Simulation summary

Crystal  Space group  Case  Method  Remark  Surface energy σ [J/m^2]
(11-20)-oriented Bi2 Ca1 O6 surface  P-31m  11.1 Å thick  LDA  doubtful: it includes the strain energy of another functional's geometry  1.3
(11-20)-oriented Au1 Bi1 Cu1 Sn1 surface  P3m1  8.7 Å thick  PET-MAD-S 1.6 (machine-learned potential)  -  0.7
(110)-oriented Ag1 Au1 Sc1 Y1 surface  F-43m  9.8 Å thick  PBEsol  -  1.1
GaAlP2  P21/m  (001) surface, 6.4 Å film  HSE06  -  0.7
Ta3W2Mo  P4/mmm  (110) surface, 4.5 Å film  vdW-DF-cx  doubtful: it includes the strain energy of another functional's geometry  3.4
(001)-oriented Ag1 F4 Pd1 surface  P21/c  8.4 Å thick  r2SCAN  -  0.4
(11-20)-oriented Cs2 Hg1 K2 Sb2 surface  R-3m  6.1 Å thick  r2SCAN  -  0.2
(001)-oriented Au6 Cu5 In1 surface  P2/m  6.6 Å thick  r2SCAN  -  1.2
MgRh2Si  Cmcm  (001) surface, 14.0 Å film  PBEsol  -  2.2
Pd7Ag6  R-3m  (10-11) surface, 13.3 Å film  PBEsol  -  1.3
(11-20)-oriented Cs1 Ir1 S2 surface  P63/mmc  5.6 Å thick  r2SCAN  -  0.7
(010)-oriented Si1 Ti1 surface  Cmcm  18.6 Å thick  r2SCAN  -  2.0
(110)-oriented Co1 Fe1 Ni3 surface  I4mm  3.5 Å thick  PET-OMat-S (machine-learned potential)  -  2.4
(001)-oriented Nb1 O4 V1 surface  C2/m  6.2 Å thick  PET-OMat-S (machine-learned potential)  -  0.7
(010)-oriented In3 S2 Se2 surface  C2/m  5.8 Å thick  HSE06  doubtful: it includes the strain energy of another functional's geometry  0.4
(110)-oriented Ca3 Ga1 Zn2 surface  P4/mmm  7.6 Å thick  LDA  doubtful: it includes the strain energy of another functional's geometry  1.0
(11-20)-oriented La1 Li2 Na1 P2 surface  P-3m1  10.7 Å thick  r2SCAN  -  1.0
(11-20)-oriented Ac1 Se2 Tl1 surface  R-3m  11.3 Å thick  r2SCAN+SOC  doubtful: it includes the strain energy of another functional's geometry  0.6
(010)-oriented Li2 O3 Ti1 surface  C2/c  8.6 Å thick  r2SCAN  -  2.3
(100)-oriented Bi1 Sb3 Te6 surface  Imm2  4.3 Å thick  PBEsol  -  0.2
(10-10)-oriented Ga1 N1 Ti2 surface  P63/mmc  12.9 Å thick  HSE06  doubtful: it includes the strain energy of another functional's geometry  2.8
(11-20)-oriented Ba1 Co1 La2 surface  P-3m1  10.1 Å thick  AM05  -  0.9
(100)-oriented Au3 Cu4 Rh1 surface  C2/m  8.0 Å thick  HSE06  doubtful: it includes the strain energy of another functional's geometry  1.4
(010)-oriented Ga1 Ni2 P1 surface  P21/c  8.4 Å thick  MACE-MPA-0 (machine-learned potential)  -  1.2